Task: estimate the r2SCAN+rVV10 result for the reaction O-AlMe(OiPr)* + NH2 → O-AlMe(OCMe2)* + NH3 (hydrogen abstraction by a radical; following O-H* + AlMe2(OiPr) → O-AlMe(OiPr)* + CH4; the grafted Al is bonded to one O and one OH of the surface) on α-cristobalite SiO2(101) surface with 4.9 single silanol groups/nm² (cell area 1.63 nm²) (remark: the saddle may be that of another motion; so low a frequency is only rough).
Answer: lower bound on the imaginary frequency of the transition state 102 cm^-1

Task: estimate the r2SCAN+rVV10 result for the reaction AlMe2* → AlMe* + Me* (further dissociation; following AlMe3 → AlMe2* + Me*; the grafted Al is bonded to two O of the surface) on bare HfO2(-111) (monoclinic) (cell area 1.31 nm²) (remark: so low a frequency is only rough).
Answer: lower bound on the imaginary frequency of the transition state 141 cm^-1

Q: What does r2SCAN+rVV10 give for the etch step *InCl2 + HCl(g) → *InCl2-Cl + H (on 1 O) (HCl splitting its H-Cl bond; once the site has reacted with 2 HCl) on bare bixbyite In2O3(111) (1.78 nm² cell) (remark: the reference surface relaxed to a lower form; so low a frequency is only rough)?
A: The lower bound on the imaginary frequency of the transition state is 67 cm^-1.

Q: What does r2SCAN+rVV10 give for the etch step *Ga + *OH + HI(g) → *Ga-I + H2O(g) (HI turning OH into H2O) on hydroxylated β-Ga2O3(010) (5.8 nm⁻² terminal OH, 5.8 nm⁻² bridging OH) (cell area 1.37 nm²) (remark: the saddle covers only a later part of the step; so low a frequency is only rough)?
A: The lower bound on the imaginary frequency of the transition state is 30 cm^-1.

Q: What does r2SCAN+rVV10 give for the etch step (*Ge)(*GeH)2Ge(NH2) + HCl(g) → (*Ge)(*GeH)GeCl(NH2) + *GeH2 (HCl breaking the Ge-Ge chain bond) on H-covered Ge(110) with one adatom bound to each topmost Ge (cell area 1.36 nm²) (remark: so low a frequency is only rough)?
A: The lower bound on the imaginary frequency of the transition state is 196 cm^-1.

Task: estimate the r2SCAN+rVV10 result for the reaction Sb(CH3)3(g) → Sb(CH3)2* + CH3* (dissociative adsorption; Sb(CH3)2 goes to the P atom and CH3 to the In atom) at two bonded surface atoms (bare In and bare P) on pristine InP(110) (cell area 1.47 nm²) (remark: so low a frequency is only rough).
Answer: lower bound on the imaginary frequency of the transition state 188 cm^-1

Q: What does r2SCAN+rVV10 give for the reaction O-H* + O-Al(acac)2* → (O)2Al(acac)* + Hacac (later ligand exchange; following O-H* + Al(acac)3 → O-Al(acac)2* + Hacac; the grafted Al is bonded to one O and two OH of the surface) on hydroxylated α-Al2O3(0001), with 15.3 bridging OH per nm² (cell area 1.37 nm²) (remark: so low a frequency is only rough)?
A: The lower bound on the imaginary frequency of the transition state is 75 cm^-1.

Q: What does r2SCAN+rVV10 give for the etch step *AsH + HCl(g) → Cl (on 1 In) + *AsH-H (HCl splitting its H-Cl bond; once the site has reacted with 1 HCl) on pristine In0.5Ga0.5As(110) (cell area 1.46 nm²) (remark: the alloy is an ordered stand-in; so low a frequency is only rough)?
A: The lower bound on the imaginary frequency of the transition state is 98 cm^-1.

Q: What does r2SCAN+rVV10 give for the etch step *ZnF + HF(g) → *ZnF-F + H (on 1 O), where F is shared with Zn and Zn (HF splitting its H-F bond) on fluorinated wurtzite ZnO(10-10), with 11.9 F per nm² (at a site with one Zn that starts bonded to O at 1.88, O at 1.93, O at 1.99 and F at 2.05 Å, 1.34 nm² cell) (remark: the saddle covers only a later part of the step; the surface is metastable, as it has a lower form; so low a frequency is only rough)?
A: The lower bound on the imaginary frequency of the transition state is 46 cm^-1.

Task: estimate the r2SCAN+rVV10 result for the etch step (*Si)2(*SiCl)SiCl → the surface without it + SiCl2(g) (SiCl2 leaving, with its neighbour's Cl; doped with As; As in place of a subsurface Si, two bonds from the site) on Si(100)-(2×1):Cl with one Cl per dimer atom (cell area 1.18 nm²) (remark: the saddle covers only part of the step; so low a frequency is only rough).
Answer: lower bound on the imaginary frequency of the transition state 54 cm^-1